Calculated properties

## TiN(100) (bare) versus OH-terminated a-SiO2 at 4.1 per nm², initial uptake of bis(ethylbenzene)molybdenum after the inhibitor ethanol (100 Pa; a layer with a one-molecule gap in each cell wherever it stays), p_precursor = 10 Pa
transition-state theory on r2SCAN+rVV10 (no better than guessing on published processes) results
remark: this method missed its lab check on sticking probabilities; first steps on ideal surfaces, not a film's selectivity; one patch of a glass that a learned potential made; the limits are for a further step that takes 1 s or no time; the slab has a lower form; this approach missed its lab check on selectivity; uptake on SiO2 is rough; uptake on TiN(100) is rough
lower limit of log10 of the uptake rate on TiN(100) over that on SiO2 at 150 °C: -19.4
lower limit of log10 of the uptake rate on TiN(100) over that on SiO2 at 250 °C: -15.7
lower limit of log10 of the uptake rate on TiN(100) over that on SiO2 at 350 °C: -13.2
upper bound on log10(r_TiN(100)/r_SiO2) at 150 °C: -17.9
upper bound on log10(r_TiN(100)/r_SiO2) at 250 °C: -11.9
upper bound on log10(r_TiN(100)/r_SiO2) at 350 °C: -7.7